Calculated properties

Sn7In5 (I4mm, tetragonal)
functional: PBE
theoretical density: 6.266 g/cc
mean NN distance: 3.113 Å
unit cell dimension a: 8.786 Å
cell length c: 9.648 Å
average distance from the In site to its first coordination shell: 3.376 Å

purple gold (Al2Au), -0.75% uniaxial deformation along [001]
functional: PBEsol
theoretical density: 7.728 g/cc
mean NN distance: 2.597 Å
shortest Au–X distance (X in the first shell): 2.597 Å
maximum distance from Au to its first-shell neighbors: 2.597 Å
strain averaged over the two transverse directions: 0.290 %
experiment: unstrained Al2Au (fcc, Fm-3m): density 7.71 g/cm³ (X-ray density from lattice constant)